Computed values

## SrCaPI [Pmm2], at 3 GPa
GGA-PBEsol results
remark: doubtful
mean high-frequency relative permittivity: 5.073

## BaCuTeF [P4/nmm, no. 129]
LDA results
remark: doubtful
mean high-frequency relative permittivity: 7.439
directionally averaged long-wavelength refractive index: 2.728

## ordered Ga₀.₅Al₀.₅P [P3m1, no. 156]
PBEsol+D3(BJ) results
mean high-frequency relative permittivity: 9.454

## TiSiC2 [P3m1], -1% biaxial strain in the (0001) plane
LDA results
remark: doubtful
mean high-frequency relative permittivity: 13.20
directionally averaged long-wavelength refractive index: 3.633

## AgCu₃O₂ [R3̄m, no. 166], under 8 GPa
GGA-PBEsol results
remark: doubtful
mean high-frequency relative permittivity: 10.30
directionally averaged long-wavelength refractive index: 3.209

## MgO [Fm-3m]
GGA-PBE results
mean high-frequency relative permittivity: 3.164
experiment: electronic permittivity 3 (square of refractive index)

## ordered Cd₀.₅Zn₀.₅In₂O₄ [F4̄3m, no. 216]
GGA-PBEsol results
remark: doubtful
mean high-frequency relative permittivity: 4.927
directionally averaged long-wavelength refractive index: 2.220

## ordered Mg₀.₂₅Zn₀.₇₅O [P3m1, no. 156], -1% axial strain in the [0001] direction
GGA-PBEsol results
remark: doubtful
mean high-frequency relative permittivity: 4.426
directionally averaged long-wavelength refractive index: 2.104